Task: estimate the HISS+SOC result for Mg substituting for Pt in Pt2B (P63/mmc) (1 in 16).
Answer: electronic DOS in a window of about ±0.4 eV centered on the Fermi energy 0.315 states/eV per atom

Q: What does r2SCAN+rVV10 give for a neutral Se monovacancy (site 2 of 2) in Pt3SSe2Te3 (Cm) (27-atom cell)?
A: The electronic DOS in a window of about ±0.4 eV centered on the Fermi energy is 0.315 states/eV per atom.

Q: What does HSE06 give for In substituting for Au (next to 10 Au and 2 Sn) in Au5Sn (R32) (1 in 20) (remark: doubtful)?
A: The electronic DOS in a window of about ±0.4 eV centered on the Fermi energy is 0.204 states/eV per atom.

Task: estimate the LAK result for a neutral C interstitial in TaWMo2N4 (C2) (24-atom cell).
Answer: electronic DOS in a window of about ±0.4 eV centered on the Fermi energy 0.384 states/eV per atom